Computed values

WCrP2 [Pmc21]
functional: DFT (r2SCAN)
ΔE_f: -0.44 eV/atom

CdRh2Gd2 [No. 71]
functional: DFT (r2SCAN)
ΔE_f: -0.68 eV/atom

Pt2TiHf3N [No. 71]
functional: DFT (r2SCAN)
ΔE_f: -1.23 eV/atom

PuMgNa2Cl8 [No. 10]
functional: r²SCAN+rVV10
ΔE_f: -2.13 eV/atom

CsLiPbF6 [P312]
functional: DFT (r2SCAN)
ΔE_f: -2.61 eV/atom

Fe8Ni3Ba2Sb2O22 [No. 12]
functional: r²SCAN+U
ΔE_f: -1.81 eV/atom

Y3Sb2S [P-3m1]
functional: r²SCAN+rVV10
ΔE_f: -1.67 eV/atom

PuAuK2O6 [No. 139]
functional: r²SCAN+U
ΔE_f: -1.76 eV/atom

Au3In2Sn2 [C2/m]
functional: DFT (r2SCAN)
ΔE_f: -0.13 eV/atom

PtNi3LaB [No. 191]
functional: DFT (r2SCAN)
ΔE_f: -0.56 eV/atom

Bi2TmLi3Se6 [No. 12]
functional: DFT (r2SCAN)
ΔE_f: -1.19 eV/atom

Cu2Pd2Ce2LaSi4 [No. 71]
functional: DFT (r2SCAN)
ΔE_f: -0.80 eV/atom

Y2ON [No. 166]
functional: DFT (r2SCAN)
ΔE_f: -2.59 eV/atom

YLaH2I4 [No. 187]
functional: r²SCAN+rVV10
ΔE_f: -1.44 eV/atom

NbTiSe4 [No. 10]
functional: r²SCAN+rVV10
ΔE_f: -1.12 eV/atom

BiC3N3H6S6 [No. 2]
functional: r²SCAN+rVV10
ΔE_f: -0.15 eV/atom

C5H12N2S [No. 15]
functional: r²SCAN+rVV10
ΔE_f: -0.12 eV/atom

IrPtMnO6 [No. 163]
functional: r²SCAN+U
ΔE_f: -1.07 eV/atom

CdNaKO2 [No. 12]
functional: DFT (r2SCAN)
ΔE_f: -1.30 eV/atom

TaAlBa2O6 [No. 166]
functional: DFT (r2SCAN)
ΔE_f: -3.27 eV/atom

HfTiZn2 [P4/mmm]
functional: DFT (r2SCAN)
ΔE_f: -0.22 eV/atom

Ga2InPd7 [No. 139]
functional: DFT (r2SCAN)
ΔE_f: -0.53 eV/atom

CsKLi2Te2 [P4mm]
functional: r²SCAN+rVV10
ΔE_f: -1.25 eV/atom

SnTl4Te3 [No. 140]
functional: r²SCAN+rVV10
ΔE_f: -0.33 eV/atom

CsNpBr6 [R-3m]
functional: r²SCAN+U
ΔE_f: -1.51 eV/atom

Ni2CeSrP2 [No. 164]
functional: DFT (r2SCAN)
ΔE_f: -1.13 eV/atom

Mg6Rh2Pt [P42/mnm]
functional: DFT (r2SCAN)
ΔE_f: -0.47 eV/atom

ZnTe [No. 59]
functional: r²SCAN+rVV10
ΔE_f: -0.43 eV/atom
lab value: ZnTe (F-43m): formation enthalpy = -0.65 eV/atom (298 K)

Zn2Pd3Sr2 [No. 12]
functional: DFT (r2SCAN)
ΔE_f: -0.54 eV/atom

MoBaLiN3 [No. 63]
functional: DFT (r2SCAN)
ΔE_f: -0.88 eV/atom

CrZnP2O7 [No. 14]
functional: r²SCAN+U
ΔE_f: -2.29 eV/atom

RhIrIn2 [Pmmm]
functional: DFT (r2SCAN)
ΔE_f: -0.33 eV/atom